* NiZrSi2 in Cmcm: r²SCAN total magnetic moment per atom 0.00 Bohr magnetons per atom
* Fe13Ge3 in Pm-3m: r²SCAN total magnetic moment per atom 2.09 Bohr magnetons per atom
* Sb2S3O10 in C2/c: HSEsol computed E_gap 5.13 eV
* Gd2Ni8P in Amm2, (031) surface: r²SCAN specific surface energy 1.98 J m⁻²
* L12 Ni3Co in Pm-3m: the RPA on formation and cohesion (on r²SCAN's orbitals) (remark: from ferromagnetic hcp Co) RPA-calculated E_form -0.025 eV per atom
* Sc5Te4(210) surface in I4/m: r²SCAN E_vac − EF 3.19 eV
* CuPN2 in I-42d: mBJ computed mBJ band gap 2.25 eV
* WMgSr2O6 in Fm-3m, no spin: r²SCAN atomic volume 12.4 Å³/atom
* 12R-FeLiRb2F6: PBEsol+DMFT at 600 K, paramagnetic largest equal-time local moment along one axis in DMFT 4.84 μB, largest long-time local moment (z component, paramagnetic DMFT) 4.82 μB
* CrVS3 in R-3: r²SCAN computed E_gap 0.10 eV
* Ni15Fe4Si in P4/mmm: r²SCAN ρ_calc 8.73 g cm⁻³, ΔE vs. competing phases 9 meV per atom, energy of cohesion 4.84 eV per atom, density of states at the Fermi level 0.62 per eV per atom
* ordered Ba0.5Sr0.5O in R-3m: r²SCAN+rVV10 formation energy -2.92 eV per atom
* Bi2ClF5 in P21/m: an optimally tuned hybrid with spin-orbit coupling computed E_gap 5.52 eV
* Ca2BaP2 in P-3m1: HSE computed min. direct gap 2.26 eV
* AlBa4SbO8 in Cmmm: the RPA on formation and cohesion (on r²SCAN's orbitals) E_coh (RPA) 5.18 eV per atom, RPA-calculated E_form -2.84 eV per atom
* AlTaFe2 in P4/mmm: r²SCAN atomic volume 13.2 Å³/atom
* Zr3Ir in I-42m: r²SCAN shear elastic modulus 28 GPa, modulus of elasticity in tension 78 GPa
* perovskite MgKF3(100) surface in Pm-3m: r²SCAN specific surface energy 0.60 J m⁻²
* Sc4FeAl3 in P4/mmm, (103) surface: r²SCAN E_vac − EF 3.75 eV
* Sc5S2 in C2/c: r²SCAN atomic volume 20.3 Å³/atom
* ZnPtSeO6 in P-31c: r²SCAN+rVV10 total magnetic moment per atom 0.00 Bohr magnetons per atom
* NaPrTe2 in R-3m: HSE (remark: 4f levels left out) computed min. direct gap 2.71 eV
* MnPtSb in F-43m: r²SCAN shear elastic modulus 36 GPa, modulus of elasticity in tension 98 GPa
* Fe9O10 in P-1: r²SCAN+U net magnetization per magnetic atom after relaxation of the spin directions 0.00 μB
* W7Hf in Im-3m: r²SCAN formation energy 0.02 eV per atom
* TiNiF6 in R-3: r²SCAN+U+rVV10 B0 34 GPa
* Nb5Se8 in C2/m: r²SCAN+rVV10 site magnetic moment (max.) 0.88 μB, spontaneous magnetization 0.00 T, Fermi-level spin polarization magnitude 0.00 %, energy of the lowest non-ferromagnetic order relative to the ferromagnetic state -75 meV per magnetic atom
* SrTe2 in I4/mcm: r²SCAN B0 35 GPa
* Cs2TeSe4 in C2/m: r²SCAN+rVV10 shear elastic modulus 10 GPa, modulus of elasticity in tension 25 GPa
* Cr2YSi2C in P4/mmm: r²SCAN site magnetic moment (max.) 1.35 μB, spontaneous magnetization 0.00 T, Fermi-level spin polarization magnitude 0.00 %, energy of the lowest non-ferromagnetic order relative to the ferromagnetic state -18 meV per magnetic atom
* ordered MgTe0.5Se0.5 in R3m: r²SCAN+rVV10 formation energy -1.21 eV per atom
* Cu9Mn3La2As7(10-10) surface in P-6: r²SCAN (remark: may be polar) specific surface energy 0.75 J m⁻²